Simulation summary

amorphous In-Ga-Zn oxide (In:Ga:Zn = 4:1:1), O atom (bonded to 3 In and 1 Zn; 3.65 Å from the defect) at interstitial H (charge +1; as a hydroxyl; nearest metals Zn at 2.2 Å, Zn at 2.3 Å, In at 2.7 Å, In at 2.7 Å and In at 2.8 Å) by DFT-r2SCAN (remark: such values missed their lab check; a learned potential made the glass; includes a lasting rearrangement of the glass; the sign means little, as η is near 1) → quadrupole coupling C_Q of ¹⁷O -1.39 MHz, field-gradient asymmetry η 0.99
In-Ga-Zn oxide (amorphous, 5:1:3 metal atomic ratio), O atom (bonded to 3 In; 1.68 Å from the defect) at interstitial H (charge +1; as a hydroxyl; nearest metals In at 2.5 Å, In at 2.6 Å, In at 2.7 Å, In at 2.7 Å and In at 3.0 Å) by DFT-r2SCAN (remark: such values missed their lab check; a learned potential made the glass) → quadrupole coupling C_Q of ¹⁷O -4.03 MHz, field-gradient asymmetry η 0.59
underdense amorphous InGaZnO$_{4}$ of density 4.75 g/cm³, O atom (bonded to 2 In and 1 Zn at 2.00 to 2.06 Å), defect-free, quenched sample 1 by HSE06 on r2SCAN geometries (remark: such values missed their lab check; a learned potential made the glass) → quadrupole coupling C_Q of ¹⁷O 4.34 MHz
In-Ga-Zn oxide (amorphous, 1:3:6 metal atomic ratio), O atom (bonded to 1 Ga and 3 Zn; 2.01 Å from the defect) at an O vacancy (charge +2; the missing O was bonded to 1 Ga and 2 Zn; nearest metals Zn at 1.9 Å, Ga at 2.4 Å, Zn at 2.5 Å, Ga at 2.8 Å and Zn at 3.6 Å) by DFT-r2SCAN (remark: such values missed their lab check; a learned potential made the glass) → quadrupole coupling C_Q of ¹⁷O 4.71 MHz, field-gradient asymmetry η 0.64
In-Ga-Zn oxide (amorphous, 1:3:2 metal atomic ratio), O atom (bonded to 2 Ga and 1 Zn at 1.83 to 1.99 Å) (the higher in coupling of 2 such), defect-free, quenched sample 4 by LAK on r2SCAN geometries (remark: such values missed their lab check; a learned potential made the glass) → quadrupole coupling C_Q of ¹⁷O 4.82 MHz
amorphous In-Ga mixed oxide with a molar In-to-Ga ratio of 1:1, O atom (bonded to 2 In and 1 Ga at 1.87 to 2.12 Å), defect-free, quenched sample 2 by r2SCAN with semicore states (remark: such values missed their lab check; a learned potential made the glass) → quadrupole coupling C_Q of ¹⁷O 3.89 MHz
amorphous Ga-Zn oxide (Ga:Zn = 1:1), O atom (bonded to 2 Ga and 1 Zn at 1.83 to 1.99 Å), defect-free, quenched sample 2 by DFT-r2SCAN (remark: such values missed their lab check; a learned potential made the glass) → quadrupole coupling C_Q of ¹⁷O -4.69 MHz, field-gradient asymmetry η 0.76
In-Ga-Zn oxide (amorphous, 4:2:3 metal atomic ratio), O atom (bonded to 2 In and 2 Ga at 1.89 to 2.30 Å), defect-free, quenched sample 1 by LAK on r2SCAN geometries (remark: such values missed their lab check; a learned potential made the glass) → quadrupole coupling C_Q of ¹⁷O 3.16 MHz
In-Ga-Zn oxide (amorphous, 1:1:4 metal atomic ratio), O atom (bonded to 4 Zn; 3.91 Å from the defect) at an O vacancy (charge +2; the missing O was bonded to 4 Zn; nearest metals Zn at 2.0 Å, Zn at 2.1 Å, Zn at 2.2 Å, Zn at 2.8 Å and Zn at 3.3 Å) by LAK on r2SCAN geometries (remark: such values missed their lab check; a learned potential made the glass; the sign means little, as η is near 1) → quadrupole coupling C_Q of ¹⁷O -2.70 MHz
In-Ga-Zn oxide (amorphous, 2:2:1 metal atomic ratio), O atom (bonded to 1 In and 2 Ga; 1.72 Å from the defect) at interstitial H (charge +1; as a hydroxyl; nearest metals Ga at 2.4 Å, In at 2.5 Å, Ga at 2.7 Å, Ga at 2.8 Å and In at 3.2 Å) by DFT-r2SCAN (remark: such values missed their lab check; a learned potential made the glass) → quadrupole coupling C_Q of ¹⁷O 3.66 MHz, field-gradient asymmetry η 0.74
In-Ga-Zn oxide (amorphous, 2:1:3 metal atomic ratio), O atom (bonded to 2 In and 2 Zn; to 2 In and 1 Zn without the defect; 3.80 Å from the defect) at an O vacancy (charge 0; the missing O was bonded to 2 In and 2 Zn; nearest metals Zn at 1.6 Å, In at 1.7 Å, In at 2.4 Å, Zn at 2.4 Å and Zn at 3.7 Å) by LAK on r2SCAN geometries (remark: such values missed their lab check; a learned potential made the glass; the sign means little, as η is near 1) → quadrupole coupling C_Q of ¹⁷O 3.14 MHz
amorphous Ga-Zn oxide (Ga:Zn = 1:2), O atom (bonded to 2 Ga and 2 Zn; 3.85 Å from the defect) at interstitial H (charge -1; as a hydroxyl; nearest metals Zn at 2.3 Å, Zn at 2.4 Å, Ga at 2.6 Å, Ga at 2.6 Å and Ga at 2.9 Å) by HSE06 on r2SCAN geometries (remark: such values missed their lab check; a learned potential made the glass; metals trap two of the electrons, and in HSE06 such forms are almost never as stable as charge +1) → quadrupole coupling C_Q of ¹⁷O 2.21 MHz
amorphous In-Zn oxide (In:Zn = 1:5), O atom (bonded to 4 Zn at 1.91 to 2.05 Å), defect-free, quenched sample 2 by DFT-r2SCAN (remark: such values missed their lab check; a learned potential made the glass; the sign means little, as η is near 1) → quadrupole coupling C_Q of ¹⁷O 2.02 MHz, field-gradient asymmetry η 0.92
amorphous In-Ga oxide (In:Ga = 1:5), O atom (bonded to 1 In and 2 Ga at 1.87 to 2.11 Å), defect-free, quenched sample 2 by r2SCAN with semicore states (remark: such values missed their lab check; a learned potential made the glass) → quadrupole coupling C_Q of ¹⁷O 5.71 MHz
amorphous In2O3, O atom (bonded to 4 In; to 3 In without the defect; 2.86 Å from the defect) at interstitial H (charge -1; as H on metal; nearest metals In at 1.9 Å, In at 2.0 Å, In at 2.8 Å, In at 2.8 Å and In at 3.3 Å) by LAK on r2SCAN geometries (remark: such values missed their lab check; a learned potential made the glass; usually not the lowest form at this charge) → quadrupole coupling C_Q of ¹⁷O -3.53 MHz
amorphous In-Ga mixed oxide with a molar In-to-Ga ratio of 2:1, O atom (bonded to 1 In and 2 Ga; 1.53 Å from the defect) at an O vacancy holding one H (charge +1; as H on metal; the missing O was bonded to 1 In and 2 Ga; nearest metals Ga at 2.1 Å, Ga at 2.5 Å, In at 3.1 Å, Ga at 3.2 Å and Ga at 3.6 Å) by HSE06 on r2SCAN geometries (remark: such values missed their lab check; a learned potential made the glass; the sign means little, as η is near 1) → quadrupole coupling C_Q of ¹⁷O -5.18 MHz
In-Ga-Zn oxide (amorphous, 2:3:1 metal atomic ratio), O atom (bonded to 1 In, 1 Ga and 2 Zn; 3.91 Å from the defect) at an O vacancy holding one H (charge +1; as H on metal; the missing O was bonded to 1 In and 2 Ga; nearest metals Ga at 2.0 Å, In at 2.0 Å, Ga at 2.4 Å, Ga at 3.5 Å and Zn at 3.5 Å) by LAK on r2SCAN geometries (remark: such values missed their lab check; a learned potential made the glass) → quadrupole coupling C_Q of ¹⁷O 2.73 MHz
glassy Ga$_{2}$O$_{3}$, O atom (bonded to 3 Ga; 3.18 Å from the defect) at interstitial H (charge +1; as a hydroxyl; nearest metals Ga at 2.4 Å, Ga at 2.6 Å, Ga at 2.6 Å, Ga at 3.1 Å and Ga at 3.4 Å) by DFT-r2SCAN (remark: such values missed their lab check; a learned potential made the glass; includes a lasting rearrangement of the glass) → quadrupole coupling C_Q of ¹⁷O 5.18 MHz, field-gradient asymmetry η 0.45
In-Ga-Zn oxide (amorphous, 2:1:1 metal atomic ratio), O atom (bonded to 2 In, 1 Ga and 1 Zn at 1.88 to 2.39 Å), defect-free, quenched sample 6 by DFT-r2SCAN (remark: such values missed their lab check; a learned potential made the glass) → quadrupole coupling C_Q of ¹⁷O -3.04 MHz, field-gradient asymmetry η 0.48
amorphous In-Zn oxide (In:Zn = 1:1), O atom (bonded to 1 In and 3 Zn; 2.95 Å from the defect) at interstitial H (charge -1; as a hydroxyl; nearest metals In at 2.3 Å, In at 2.7 Å, Zn at 2.8 Å, In at 2.8 Å and Zn at 3.0 Å) by HSE06 on r2SCAN geometries (remark: such values missed their lab check; a learned potential made the glass; it may ionize in a larger cell; metals trap two of the electrons, and in HSE06 such forms are almost never as stable as charge +1; includes a lasting rearrangement of the glass) → quadrupole coupling C_Q of ¹⁷O 1.46 MHz
In-Ga-Zn oxide (amorphous, 1:2:1 metal atomic ratio), O atom (bonded to 2 In and 1 Ga; to 1 In, 1 Ga and 1 Zn without the defect; 2.78 Å from the defect) at interstitial H (charge +1; as a hydroxyl; nearest metals Ga at 2.5 Å, Ga at 2.5 Å, In at 2.6 Å, Ga at 2.9 Å and Ga at 3.3 Å) by DFT-r2SCAN (remark: such values missed their lab check; a learned potential made the glass) → quadrupole coupling C_Q of ¹⁷O 5.60 MHz, field-gradient asymmetry η 0.23